Simulation summary

orthorhombic ordered Mg<sub>0.4</sub>Zn<sub>0.4</sub>Cd<sub>0.2</sub>O (space group Imm2) was studied in r2SCAN+D4 (remark: doubtful: it includes the strain energy of another functional's geometry), where its energy of mixing from Mg2Zn3O5 and Mg2Cd3O5 in the Imm2 structure equals 5.514 meV/atom.